{"compound": "Na2Mn2AsBi", "space_group": "#99", "method": "DFT (PBE)", "atomic volume [Å^3/atom]": 23.4}
{"compound": "HfSnSi2O8", "space_group": "#47", "method": "DFT-LDA", "electron band mass [m0]": 0.52}
{"compound": "WTaSSe3", "space_group": "#156", "system": "-3% uniaxial strain along [11-20]", "method": "vdW-DF-cx", "DOS near EF (about ±0.2 eV) [states/eV per atom]": 0.439}
{"compound": "ordered SrZr0.5Ti0.5O3", "space_group": "#87", "system": "+0.5% uniaxial strain along [001]", "method": "DFT (PBEsol)", "low-frequency dielectric constant": 78.3}